Calculated properties

NbMo3S4Se4 in P3m1, +4.5% (0001) biaxial strain / LDA / density of states within about 0.4 eV of the Fermi energy 0.251 states/eV per atom
δ-MoN in P63mc, -1.5% (0001) biaxial strain / rev-vdW-DF2 / density of states within about 0.4 eV of the Fermi energy 0.407 states/eV per atom